Calculated properties

rev-vdW-DF2 run on elementary step Al(C2H5)2* → Al(C2H5)* + C2H5* on RuAl(110) with mixed Al/Ru termination finished: Al-C distance in the transition state (breaking bond) = 2.37 Å, magnitude of the transition state's imaginary frequency (rigid slab) = 41 cm-1, net Bader charge on the adsorbate in the transition state = 0.74 e, zero-point correction to the forward barrier = -0.01 eV
PW6B95-D3(BJ)//ωB97X-D3(BJ) run on the gas-phase oxidative addition RhCp + HF → RhHCpF (remark: the same calculation in ωB97M-V missed its lab check on transition metals' reaction enthalpies) finished: reaction enthalpy at 298 K = -99.4 kJ/mol